Simulation summary

| Crystal | Symmetry | System | Method | Remark | Result |
|---|---|---|---|---|---|
| LaCu4GeP2 | P4/nmm, No. 129 | - | r2SCAN+rVV10 | - | magnetic moment per atom 0.0 μB per atom |
| D019 Fe3Ga | - | (21-30)-oriented surface | r2SCAN | - | surface energy 2.0 J/m2 |
| perovskite cadmium titanate | Pnma, No. 62 | gap: HSE06, wavelength: 589, thickness: 500 | r2SCAN with independent particles and HSE06's gap, at 589 nm | - | refractive index at 589 nm (for photon energies below the direct gap) 2.46; refractive-index anisotropy Δn at 589 nm (when below the direct energy gap) 0.021 |
| SmSF | P4/nmm, No. 129 | - | r2SCAN+rVV10 | 4f moments left out | magnetic moment per atom 0.0 μB per atom |
| Y4Pd3Ga16 intermetallic | P4/mmm, No. 123 | - | PBEsol | - | ΔH_f -0.6 eV per atom |
| NiAs-type palladium monotelluride | - | (20-21)-oriented surface | r2SCAN | - | WF 4.9 eV |
| platinum boride Pt5B2 | C2/m, No. 12 | - | r2SCAN | - | spectral width of the hyperbolic region 0.00 eV; chroma in the L*a*b* color space 7; CIELAB lightness 79; a* 3; yellowness (b*) 7; minimum plasma energy over polarizations 5.46 eV |
| Y4ThN5 | I4/mmm | (001) surface | r2SCAN | - | surface energy 1.1 J/m2 |
| cesium thulium cadmium telluride CsTmCdTe3 | Cmcm, No. 63 | - | r2SCAN+rVV10 | - | shear modulus 15 GPa; elastic modulus (E) 37 GPa |
| zirconium sulfide Zr3S | P42/n, No. 86 | - | r2SCAN, from the optical spectrum | - | plasma frequency of the Drude term 1.58 eV |
| cubic holmium oxide | - | - | BSE on r2SCAN | - | linear dichroism in O K-edge XAS 0.00 Mb; BSE core-exciton binding energy of the first O K-edge peak 0.1 eV |
| iron aluminum germanide Fe4AlGe | P3m1, No. 156 | (10-12)-oriented surface | r2SCAN | - | surface energy 1.6 J/m2 |
| Ga8SiO14 | Pmc21, No. 26 | - | r2SCAN with independent particles and HSE06's gap | - | Abbe number 43.6; variation of the optical absorption onset with polarisation 0.16 eV; ε_∞ (IPA) 2.99; photovoltaic efficiency limit for an absorber thickness of 500 nm 0.0 %; abs. coeff. (589 nm) 0.00 per μm |
| Sr3P4 | Fdd2 | temperature: 300 | r2SCAN | - | lattice contribution to the c-axis thermal conductivity at 300 K from Boltzmann transport theory at the r2SCAN level 2.57 W/(m K) |
| Ga2Si2O7 | P21/c, No. 14 | (001)-oriented surface | r2SCAN | - | surface energy 0.9 J/m2 |
| zinc indium chromium sulfide Zn2InCr3S8 | R-3m, No. 166 | - | r2SCAN | - | ΔH_f -1.0 eV per atom |
| manganese iron germanide Mn3FeGe2 | Amm2, No. 38 | - | r2SCAN+rVV10 | - | density ρ 7.39 g cm⁻³; signed distance to the hull of all other phases (positive above) 84 meV per atom; energy of cohesion 4.02 eV per atom; total density of states (TDOS) at E_F 0.43 per eV per atom |
| K2NdP5O15 | Cc, No. 9 | - | DD-r2SCANH | 4f levels left out | calculated bandgap energy 9.7 eV |
| In2TeSe4 | C2/m, No. 12 | - | r2SCAN+rVV10 | - | cell volume per atom 29 Å³ per atom |
| rock salt calcium oxide | Fm-3m, No. 225 | temperature: 300, carriers: electrons, doping: 19 | r2SCAN | - | AMSET-calculated n-type mobility at 300 K along the axis with the second-highest mobility 68 cm2/V·s; polar optical phonon (POP) fraction of intrinsic electron scattering at 300 K 97 %; polar optical phonon scattering rate of electrons in the pure crystal at 300 K 44.2 per ps; μ_e (n = 10¹⁹ cm⁻³, 300 K, AMSET) 70 cm2/V·s; electrical conductivity at an electron concentration of 10¹⁹ cm⁻³ and 300 K (AMSET) 112 S/cm; AMSET-calculated best-axis power factor (PF) at 300 K, maximized over electron concentration 19.8 μW/(cm K²) |
| LiNiBO3 (lithium nickel borate) | P-6, No. 174 | - | r2SCAN+U | the magnetic order is undecided | magnetic moment per atom 0.1 μB per atom |
| indium aluminum fluoride InAl2F9 | P321, No. 150 | - | r2SCAN | - | shear modulus 43 GPa; elastic modulus (E) 84 GPa |
| MgSn3 | Pm-3m | - | PBEsol | - | ΔH_f -0.1 eV per atom |
| Sr2Pt2Cu | Immm | - | r2SCAN | - | shear modulus 33 GPa; elastic modulus (E) 87 GPa |